At the r²SCAN+rVV10 level, Ta₂Te₃ (space group C2/m) shows a density of 9.34 g/cm³, an energy above competing phases of -20 meV/atom, a cohesive energy of 5.26 eV/atom and a states at Fermi level of 0.32 per eV per atom.
At the r²SCAN level, Ba₂XeO₆ (space group Fm3̄m) shows a density of 5.79 g/cm³, an energy above competing phases of 207 meV/atom and a cohesive energy of 3.54 eV/atom.
According to r²SCAN, ScGaS3 (space group C2/c) has a density of 3.29 g/cm³, an energy above competing phases of 28 meV/atom and a cohesive energy of 4.62 eV/atom.
According to r²SCAN, NaMgZnAlTe4 (space group I-4) has a density of 4.14 g/cm³, an energy above competing phases of 46 meV/atom and a cohesive energy of 2.90 eV/atom.
At the r²SCAN level, V₆MoTc₂ (space group C2/m) shows a density of 8.12 g/cm³, an energy above competing phases of -1 meV/atom, a cohesive energy of 5.43 eV/atom and a states at Fermi level of 0.59 per eV per atom.
At the r²SCAN level, Gd₇ZrTa₈O₃₂ (space group C2) shows a density of 8.75 g/cm³, an energy above competing phases of 24 meV/atom and a cohesive energy of 7.39 eV/atom.
According to r²SCAN+rVV10, La₃MgN (space group Pm3̄m) has a density of 5.49 g/cm³, an energy above competing phases of -34 meV/atom, a cohesive energy of 4.59 eV/atom and a states at Fermi level of 0.85 per eV per atom.
At the r²SCAN level, NaCa₅Nb₆O₁₉ (space group P2₁) shows a density of 4.55 g/cm³, an energy above competing phases of 23 meV/atom, a cohesive energy of 6.43 eV/atom and a states at Fermi level of 0.19 per eV per atom.
According to r²SCAN+rVV10, Mg₂V₂O₇ (magnesium pyrovanadate) (space group P3̄) has a density of 3.66 g/cm³, an energy above competing phases of 120 meV/atom and a cohesive energy of 5.74 eV/atom. Measurements on Mg2V2O7 (triclinic, P-1) find a density of 3.1 g/cm³ (observed density).
According to PBEsol, W2AlGeB2 (space group Amm2) has a density of 11.74 g/cm³, an energy above competing phases of 146 meV/atom and a states at Fermi level of 0.36 per eV per atom.
At the r²SCAN+rVV10 level, CuInSe₂ (copper indium diselenide) (space group Pbam) shows a density of 5.72 g/cm³, an energy above competing phases of 35 meV/atom and a cohesive energy of 3.55 eV/atom. In experiments on CuInSe2 (I-42d), the cohesive energy is 3.239 eV per atom (mass spectrometry). In experiments on CuInSe2 (chalcopyrite, I-42d), the density is 5.77 g/cm³.
According to r²SCAN, In₂ZrN₂ (space group P3̄m1) has a density of 6.60 g/cm³ and a cohesive energy of 4.71 eV/atom.
At the r²SCAN level, La2O2(O2) (space group C2/m) shows a density of 6.11 g/cm³, an energy above competing phases of -67 meV/atom and a cohesive energy of 6.34 eV/atom.
According to r²SCAN+rVV10, In₃Nb₂O₄ (space group P3̄m1) has a density of 7.46 g/cm³, an energy above competing phases of 51 meV/atom, a cohesive energy of 5.50 eV/atom and a states at Fermi level of 0.22 per eV per atom.
According to r²SCAN, TiMo₂ (space group P3̄m1) has a density of 8.47 g/cm³, an energy above competing phases of 51 meV/atom, a cohesive energy of 5.41 eV/atom and a states at Fermi level of 1.00 per eV per atom.
According to r²SCAN, TlSe-type In₀.₅Ga₀.₅Te (nonmagnetic calculation) has a density of 5.90 g/cm³ and a cohesive energy of 2.80 eV/atom.
According to r²SCAN+U+rVV10, LiNiF₆ (space group R3̄) has a density of 3.70 g/cm³, an energy above competing phases of 95 meV/atom and a states at Fermi level of 0.59 per eV per atom.
According to r²SCAN+rVV10, Dy3CdO2(BH4)2Br3F2 (space group P3) has a density of 5.62 g/cm³ and an energy above competing phases of 63 meV/atom.
At the r²SCAN level, LiBa2AlO4 (space group P21) shows a density of 5.05 g/cm³ and a cohesive energy of 5.47 eV/atom.
According to r²SCAN+rVV10, CsIr2P2 (space group I4/mmm) has a density of 8.73 g/cm³, an energy above competing phases of -116 meV/atom, a cohesive energy of 5.36 eV/atom and a states at Fermi level of 0.22 per eV per atom.
According to r²SCAN, CsRh₈Sb₅ (space group P4/mmm) has a density of 8.61 g/cm³, an energy above competing phases of 26 meV/atom, a cohesive energy of 4.49 eV/atom and a states at Fermi level of 0.42 per eV per atom.
At the r²SCAN level, Bi3O4Cl (space group I23) shows a density of 7.93 g/cm³, an energy above competing phases of 51 meV/atom and a cohesive energy of 3.74 eV/atom.
According to r²SCAN, V2W9Sn (space group I4/mmm) has a density of 16.02 g/cm³, an energy above competing phases of 37 meV/atom, a cohesive energy of 7.06 eV/atom and a states at Fermi level of 0.44 per eV per atom.
At the r²SCANh level, Bi₃HfGeTa₁₁O₃₆ (space group P1) shows a density of 8.89 g/cm³.